{"compound": "SrGe2F6", "space_group": "C2/c, no. 15", "method": "DFT-r2SCAN", "Sr-projected mean phonon frequency [1/cm]": 129, "Ge-projected mean phonon frequency [1/cm]": 178, "F-projected mean phonon frequency [1/cm]": 257}
{"compound": "TiAg2TeO6", "space_group": "R3, no. 146", "method": "DFT-r2SCAN", "Ag-projected mean phonon frequency [1/cm]": 78, "Ti-projected mean phonon frequency [1/cm]": 310, "Te-projected mean phonon frequency [1/cm]": 239, "O-projected mean phonon frequency [1/cm]": 436}
{"compound": "PtAgSr3O6", "space_group": "R-3c, no. 167", "method": "DFT-r2SCAN", "Ag-projected mean phonon frequency [1/cm]": 92, "Sr-projected mean phonon frequency [1/cm]": 138, "Pt-projected mean phonon frequency [1/cm]": 198, "O-projected mean phonon frequency [1/cm]": 372}
{"compound": "KPd2F5", "space_group": "Pnma", "method": "DFT-r2SCAN", "K-projected mean phonon frequency [1/cm]": 103, "Pd-projected mean phonon frequency [1/cm]": 174, "F-projected mean phonon frequency [1/cm]": 285}